Computed values

Cs$_{13}$Nb$_2$In$_6$As$_{10}$ (P$\bar{1}$) was studied in r2SCAN+rVV10, where its per-atom electron population of the occupied Cs(5p) states equals 5.9, its occupied Cs 5p band center relative to the valence band maximum equals -10.61 eV, its per-atom electron population of the occupied Nb(4d) states equals 4.2, its per-atom electron population of the occupied In(5s) states equals 1.4, its occupied In 5s band center relative to the valence band maximum equals -5.03 eV and its per-atom electron population of the occupied In(5p) states equals 1.8.
La$_2$ZnIn (P4/mmm) was studied in r2SCAN, where its per-atom electron population of the occupied In(5s) states equals 1.2, its centre of gravity of the occupied In 5s states with respect to the Fermi energy equals -5.25 eV, its per-atom electron population of the occupied In(5p) states equals 2.0 and its centre of gravity of the occupied In 5p states with respect to the Fermi energy equals -1.35 eV.